| compound | symmetry | method | remark | K0 [GPa] |
|---|---|---|---|---|
| PdNiGaAl | P4mm | SevenNet-l3i5 (machine-learned potential) | doubtful: it relaxed to a cell whose proportions differ from the given one's by over 8% | 141 |
| Sr2ZnGa3 | Cm | PET-OMat-S (machine-learned potential) | - | 38 |
| BaHBrCl | Pm | PBEsol | - | 30 |
| Mo2CuAl9 | P312 | PBEsol | - | 129 |
| WHfVO6 | P2 | MACE-MPA-0 (machine-learned potential) | doubtful: it relaxed to a cell whose proportions differ from the given one's by over 8% | 16 |
| PtGe2 | Fm-3m | HSE06 | - | 132 |
| Cd5PbSe6 | C2/m | r2SCAN | - | 65 |
| Fe2Zn3 | P-3m1 | PET-OMat-S (machine-learned potential) | - | 89 |
| Hf4Ge3C | Pm-3m | PBEsol | - | 144 |
| Ta3Cu2Al3 | P3m1 | PET-OMat-S (machine-learned potential) | - | 120 |
| CaSnSeTe | Pmm2 | SevenNet-0 (machine-learned potential) | - | 28 |
| MgSc2Au | P4/mmm | MACE-MPA-0 (machine-learned potential) | - | 68 |
| Ca6Se3TeS2 | C2/m | MACE-MPA-0 (machine-learned potential) | - | 48 |
| K2MgGeS4 | I-42m | PBEsol | - | 28 |
| ZrPbO4 | I4_1/a | PBEsol | - | 171 |
| AgNiIn2Bi2 | F222 | PET-OMat-S (machine-learned potential) | - | 62 |